Computed values

r2SCAN meta-GGA gives Ga2Pd2MgSr (space group P-3m1, #164) a 4d orbital population per Pd atom (occupied states) of 9.4, a barycentre of the filled part of the Pd 4d band referenced to the Fermi energy of -3.33 eV, a 4s orbital population per Ga atom (occupied states) of 1.5, a barycentre of the filled part of the Ga 4s band referenced to the Fermi energy of -6.32 eV, a 4p orbital population per Ga atom (occupied states) of 2.6 and a barycentre of the filled part of the Ga 4p band referenced to the Fermi energy of -2.44 eV.

r2SCAN meta-GGA predicts that MnPuGe (space group P63/mmc, #194) has a 6d orbital population per Pu atom (occupied states) of 2.8, a barycentre of the filled part of the Pu 6d band referenced to the Fermi energy of -3.16 eV, a 5f orbital population per Pu atom (occupied states) of 5.4, a barycentre of the filled part of the Pu 5f band referenced to the Fermi energy of -1.39 eV, a 3d orbital population per Mn atom (occupied states) of 5.5 and a barycentre of the filled part of the Mn 3d band referenced to the Fermi energy of -3.36 eV.

r2SCAN+rVV10 gives C14H12N2NiO2 (space group P21/c, #14) a 2p orbital population per N atom (occupied states) of 3.8, a band center ε_2p − E_VBM of occupied N states of -5.89 eV, a 1s orbital population per H atom (occupied states) of 0.6, a band center ε_1s − E_VBM of occupied H states of -6.80 eV, a 3d orbital population per Ni atom (occupied states) of 8.4 and a band center ε_3d − E_VBM of occupied Ni states of -1.38 eV.

r2SCAN meta-GGA predicts that Ni3SrSi2 (space group P63/mmc, #194) has a 3d orbital population per Ni atom (occupied states) of 8.9, a barycentre of the filled part of the Ni 3d band referenced to the Fermi energy of -2.17 eV, a 3p orbital population per Si atom (occupied states) of 3.3 and a barycentre of the filled part of the Si 3p band referenced to the Fermi energy of -3.50 eV.